Computed values

Within DFT-PBEsol, a neutral copper interstitial (Cu_i) in monoclinic ordered Sn0.4Ge0.6Te [Cm, No. 8] (40-atom cell, μi = μi(pure element)) is found to have an E_f of 1.0 eV.
Neutral nickel on the aluminum site (Ni_Al) (site 1 of 5) in monoclinic NiAg4Al5 [Pm, No. 6] (40-atom cell, μi = μi(pure element)) was studied in DFT (r2SCAN) (remark: doubtful: it includes the strain energy of another functional's geometry), where its E_f equals -0.4 eV.
A neutral Sc vacancy (site 2 of 2) in Sc3ZrN4 [Cmmm] (32-atom cell, from the pure elements) was studied in r2SCAN+D3(BJ), where its E_f equals 5.7 eV.
A neutral sulfur monovacancy (V_S) in orthorhombic Cu2ZnGeS2Se2 [Fmm2, No. 42] (32-atom cell, μi = μi(pure element)) was studied in hybrid DFT (HSE06) (remark: doubtful: it includes the strain energy of another functional's geometry), where its E_f equals 2.3 eV.